Computed values

Calculations on LiBa2IrO6 in Fm-3m, No. 225 with DFT-r2SCAN yield a bulk modulus of 94 GPa.
Calculations on barium zincate in P3121, No. 152 with r²SCAN+U yield a bulk modulus of 93 GPa.
With DFT-r2SCAN, we obtain for TmRhGa in Pnma a bulk modulus of 126 GPa.
Calculations on LiHgSn2P2 in P-3m1, No. 164 with DFT-r2SCAN yield a bulk modulus of 39 GPa.